Computed values

| Crystal | System | Functional | Remark | Shortest F–Hf_surf bond distance [angstrom] | Longest F–Hf bond length to the surface [angstrom] | Vertical distance above the highest heavy atom of the adsorbate-free surface [angstrom] |
|---|---|---|---|---|---|---|
| HfO<sub>2</sub>(001) (monoclinic, clean surface) | F atom (bonded to 2 Hf of the surface; one of 3 alike) of reacted NF3 (split into N (on O) and 3 × F (on Hf)), coverage 0.95 per nm² | r²SCAN+rVV10 | the surface is metastable, as it has a lower form; other products may be lower | 2.09 | 2.11 | 0.3 |